Simulation summary

| formula | space group | functional | remark | longitudinal speed of sound in a polycrystal [km/s] | transverse speed of sound in a polycrystal [km/s] | elastic Debye temperature [K] |
|---|---|---|---|---|---|---|
| CrFe2Cu | I4/mmm | PBEsol | doubtful | 6.208 | 3.490 | 520.3 |
| MgZrPd2 | Fm-3m | PET-MAD-S 1.6 (machine-learned potential) | - | 4.297 | 1.791 | 233.1 |
| KFeTa2O6 | Fm-3m | MACE-MPA-0 (machine-learned potential) | not the ground state | 6.619 | 3.613 | 510.6 |
| IrFeZn6 | Pmm2 | r²SCAN | not the ground state | 4.561 | 2.345 | 328.6 |